formula  case  theory  remark  intrinsic coercive field for forward switching, from the steepest slope of the energy path [MV/cm]  intrinsic coercive field from max. dE/dP along the path, backward switching [MV/cm]
wurtzite GaN co-doped with Li (4.17% of cation sites) and Zr (8.33% of cation sites)  zero external stress, single Ga₄₂Zr₄Li₂N₄₈ SQS cell, concerted ferroelectric switching via layered hexagonal geometry  r²SCAN+rVV10  this method missed its lab check; real films switch at far lower fields  32.0  30.7